DFT results

With transition-state theory on r2SCAN+rVV10, we obtain for methoxo(methyl)bis(methylcyclopentadienyl)hafnium adsorbed on a full inhibitor layer of butylphosphonic acid (bound by BuPO3H2 + OH* → PC4H10O3* + H2O; 3.4 per nm²), less one molecule per cell, on a-SiO2 (4.1 OH/nm²) (1.45 nm² surface unit cell, gas-phase pressure of 10 Pa) (remark: not checked against measurements; a better pose may have been missed; one patch of a glass that a learned potential made; the slab has a lower form; with estimated vibrations) a base-10 logarithm of the equilibrium fractional coverage of the intact adsorbate at 250 °C, without reactions of -7.6.